Calculated properties

crystal & space group & method & result \\
\hline
KClO₃ & No. 62 & r2SCAN & nearest neighbours (Cl–O) 1.49 Å; nearest neighbours (K–O) 2.81 Å \\
AgCr(SO₄)₂ & No. 12 & r2SCAN+U shifted to the HSE06 gap & refractive index at 589 nm (at 35° from a) 1.77; refractive index at 589 nm (nearly perpendicular to the ac plane) 1.77; refractive index at 589 nm (at 34° from c) 1.81 \\
intermetallic La₂PtIn & No. 63 & r2SCAN & reflectance (450 nm) 40 %; reflectance (550 nm) 52 %; reflectance (633 nm) 55 %; reflectance (650 nm) 56 % \\
Ag₂AuPS₄ & No. 42 & HSE06 & calculated band gap 2.12 eV \\
Hg₄GeS₆ & No. 9 & r2SCAN + spin-orbit coupling & valence spin splitting 10 meV; valence spin splitting coefficient α 0.40 eV Å; conduction spin splitting 0.00 meV; conduction spin splitting coefficient α 0.12 eV Å \\
Zr6CI12 & R-3 & r2SCAN+rVV10 & energy above hull 0.0 meV/atom; cohesive energy 4.32 eV/atom; density 5.60 g/cm³; formation energy with spin-orbit coupling -1.096 eV/atom \\
V₃O₅F & No. 31 & r2SCAN+U & magnetic moment 0.44 μB per atom \\
cesium barium zinc fluoride (CsBa₂Zn₂F₉) & No. 160 & HSE06 & calculated least direct gap 7.43 eV; calculated band gap with spin-orbit coupling 7.42 eV \\
Zr₃CoNiPdAl₃ & No. 174 & r2SCAN & field gradient Vzz (Zr) 3.94 ×10²¹ V/m²; field gradient's asymmetry (Zr) 0.16; quadrupole coupling size (Zr) 16.8 MHz; highest NQR line (Zr) 5.01 MHz; field gradient Vzz (Co) 7.94 ×10²¹ V/m²; field gradient's asymmetry (Co) 0.01 \\
calcium palladium germanide (CaPd₄Ge₂) & No. 136 & r2SCAN & colour CIELAB (L*) 82; colour CIELAB (a*) 1; colour CIELAB (b*) 5; colour CIELAB (C*) 6 \\
thulium cobalt boride (TmCo₁₂B₆) & No. 166 & r2SCAN & states at the Fermi level per eV per atom of its element (Tm 5d) 0.25; states at the Fermi level per eV per atom of its element (Co 3d) 0.78; states at the Fermi level per eV per atom of its element (B 2p) 0.16 \\
strontium chromium nitride (Sr₃CrN₃) & No. 176 & HSE06 & calculated band gap 0.00 eV \\